ωB97M(2)//PBE0-D3(BJ) predicts that the gas-phase reaction SiH3N(C(CH3)(NCH3))(CH3) → SiHN(C(CH3)(NCH3))(CH3) + H2 (remark: not checked against measurements) has a reaction enthalpy at 298 K of 117.6 kJ/mol. ωB97M(2)//PBE0-D3(BJ) gives the gas-phase reaction BCl3 → BCl2 + Cl (remark: not checked against measurements) a reaction enthalpy at 298 K of 497.6 kJ/mol.